r2SCAN ΔSCF gives a Zn atom (neighbours O at 1.91, 1.92 and 1.95 Å; H at 1.66 Å; nearest metal Zn at 2.81 Å; 1.66 Å from the defect) at an O vacancy holding two H (charge 0; as two H on metals; the missing O was bonded to 2 Ga and 1 Zn; nearest metals Ga at 1.8 Å, Zn at 2.0 Å, Zn at 2.5 Å, Zn at 2.6 Å and Zn at 3.5 Å) in amorphous GaZnO_x (Ga/Zn = 1/2) (remark: not checked against measurements; a learned potential made the glass; includes a lasting rearrangement of the glass) an EB(Zn 2p) − ⟨EB(Zn 2p, defect-free film)⟩ of -0.30 eV.

r2SCAN + transition-state theory with a kT/h prefactor predicts that a Si dangling bond (backed by two Ge and one O) near the interface of HfO2/SiO2 on Si0.75Ge0.25(001) strained to Si (0.4 Å into the Si0.75Ge0.25 from interface 4, the lower (001) face of Si0.75Ge0.25 against SiO2, total charge 0, reaction: Si-H → bare Si + H in a nearby bond) (remark: one path at one site in one model; the bonds that change differ from those named; the same calculation in HSE06 missed its lab check) has a log10 of the forward rate constant (s⁻¹) from the ZPE-corrected barrier at 125 °C of -22.0, a log10 of the forward rate constant (s⁻¹) from the ZPE-corrected barrier at 400 °C of -7.5, a log10 of the ZPE-corrected reverse rate constant in s⁻¹ at 125 °C of -1.8 and a log10 of the ZPE-corrected reverse rate constant in s⁻¹ at 400 °C of 4.4.

r2SCAN on r2SCAN+rVV10 geometries gives a C atom (bonded to 3 H and C; one of 3 alike) of intact adsorbed tBuCOOH on clean Mo(110) (coverage = 0.89/nm2) a ground-state Bader charge of C of -0.04 e, a net Bader charge of the core-ionized carbon atom, core-hole charge included of -1.12 e, an extra electrons in the adsorbate's Bader volumes with the core hole relative to the ground state (overestimate of charge transfer) of 0.40 and a spread of the C 1s initial-state shifts across like atoms (highest minus lowest) of 0.29 eV.

r2SCAN+rVV10 gives an isolated slab with 3 metal-atom layers built from bulk Fm-3m HfO₂ in the (110) orientation (bare slab, symmetry preserved) (remark: not checked against measurements) an energy of the parent bulk crystal relative to the bulk monoclinic (P21/c) phase of 203.1 meV per cation.

r2SCAN ΔSCF gives an O atom (bonded to 1 Al at 2.00 Å and 5 Ti at 2.23 to 2.38 Å; bonded to the added Al; in the electrode's outer plane) at Al on N's site (2.0 Å into the monoclinic ZrO2(010) from the electrode's outer plane) in a stack of m-ZrO₂(010) with TiN(001) top and bottom electrodes and 5.5 additional O atoms per nm² (remark: atoms' shifts narrowly missed their lab check; one small model of the interface; includes a wider rearrangement of the stack; atoms move off their sites; the shift's zero is unsure by a few tenths of an eV) an O 1s CLS vs. the average BE 3–5.5 Å from the metal in defect-free m-ZrO₂(010) of 0.37 eV.

detailed balance with unit sticking on optB88-vdW//rev-vdW-DF2 predicts that AlH2(dmap) adsorbed on Al-terminated θ-CuAl2(001) (dmap: 1-dimethylamino-2-propoxide) (remark: the same calculation in rev-vdW-DF2 missed its lab check on binding energies) has a lg(k_des/s⁻¹) at T = 200 °C of -4.7, a lg(k_des/s⁻¹) at T = 300 °C of -0.6 and a lg(k_des/s⁻¹) at T = 400 °C of 2.2.

HSE06 gives interstitial nitrogen in periclase (magnesium oxide) (remark: a lower state may be missing; a further charge may be stable; the carriers may be the host's own; a charge may not be stable; this method missed its lab check) a highest thermodynamically stable charge state of 3 e.

ωB97M-V//ωB97X-D3(BJ) gives gaseous NiCl2(OMe2) (name: dichloro(dimethyl ether)nickel) a Cl 3p character of the vertically ionized orbital of 75 %, a Ni 3d character of the vertically ionized orbital of 24 % and an RMS radius of the vertically ionized orbital of 2.1 Å.